Computed values

Compound  System  Method  Remark  Change in mean [BE(O 1s) − BE(Ga 2p)] vs. crystalline β-Ga2O3 [eV]  Shift in mean XPS binding energy difference (O 1s − Zn 2p), referenced to crystalline ZnO [eV]
amorphous Ga-Zn oxide (Ga:Zn = 1:5)  defect-free, quenched sample 1  LAK ΔSCF on r2SCAN geometries  such values missed their lab check; a learned potential made the glass  -0.02  -0.11
non-crystalline Ga-Zn oxide of metal composition Ga:Zn = 2:1  non-defective cell, melt-quench realization 1  LAK ΔSCF on r2SCAN geometries  such values missed their lab check; a learned potential made the glass  -0.07  -0.07